BaK in Pm-3m, no. 221 / optB88-vdW / volume: 65.1 Å³/atom